- monoclinic HfO<sub>2</sub>, Nb<sub>Hf</sub>-H<sub>i</sub> associate, spin-polarized, total moment 0 μB at charge state +2 and 1 μB at charge state +1, not the lowest-energy structure but a metastable one at charge state +1: DD-r2SCAN (remark: the pair isn't bound at some charges; from an extrapolated curve; such barriers missed their lab check, and real ones can be far lower) electron capture barrier E<sub>b</sub> (classical, CCD, initial charge state q = +2) 0.77 eV
- 4H-SiC, P<sub>C</sub>-C<sub>i</sub> associate, at the k site of the C sublattice, magnetization 1 μB (charge state +2) and 0 μB (charge state +1), metastable geometry in charge state +1: HSE06 (remark: the pair isn't bound at some charges; such barriers missed their lab check, and real ones can be far lower) E<sub>b</sub>,p (classical, CC diagram, q = +1 before capture) 0.12 eV, Marcus barrier height for hole trapping at the defect with charge +1 0.19 eV